rev-vdW-DF2 gives the surface reaction CH3CH2OH_ads → CH3CHOH_ads + H_ads on Rh(111) with 3.0 × 10¹⁴ cm⁻² of preadsorbed CH2CHCH2 (surface cell area 1.01 nm²) a C-H distance in the transition state (breaking bond) of 1.57 Å, a magnitude of the transition state's imaginary frequency (rigid slab) of 827 cm-1, a net Bader charge on the adsorbate in the transition state of -0.03 e and a zero-point correction to the forward barrier of -0.16 eV.